Computed values

L12 Rh3V, +1.5% uniaxial strain along [111], other dimensions held | HSE12 (remark: without LO-TO splitting) | highest Γ-point phonon frequency 256 1/cm
GaIn2La3 (P-3m1, #164), +0.75% uniaxial strain along [11-20] | r2SCAN | unit-cell parameter a 5.501 Å | c 6.761 Å | density 6.674 g/cm3 | average nearest-neighbor distance ⟨dNN⟩ 3.337 Å | shortest Ga–X distance (X in the first shell) 3.329 Å | largest Ga–ligand distance in the first coordination shell 3.381 Å
BaGeTeO6 (P-6c2) | GW (G0W0@HSE06) | theoretical lowest direct band-gap energy E_dir 6.556 eV
AgAlTe2 (I-42d), at 4 GPa | r2SCAN | minimum optical phonon frequency ω_min at the Γ point (imaginary modes negative) 20.74 1/cm | mean κ_lat (T = 300 K) 1.233 W/(m K) | phonon thermal conductivity perpendicular to the c-axis at room temperature 1.276 W/(m K) | lattice thermal conductivity in the c direction at room temperature 1.147 W/(m K) | isotopically pure lattice thermal conductivity κ_pure at room temperature, averaged over x, y and z 1.239 W/(m K)
Nb8V (I4/mmm, #139) | LDA | atomic volume 17 Å3/atom
CoFeB2 (Amm2) | revTPSS | theoretical VBM–CBM gap 0.0 eV
AgInPtSc (F-43m, #216) | LDA | density of states within about 0.2 eV of the Fermi energy 0.496 states/eV per atom | mean magnitude of the group velocity on the Fermi surface 5.706 10⁵ m/s
InLu2S (R-3m, #166) | SOGGA | density of states within about 0.2 eV of the Fermi energy 0.385 states/eV per atom | mean magnitude of the group velocity on the Fermi surface 5.768 10⁵ m/s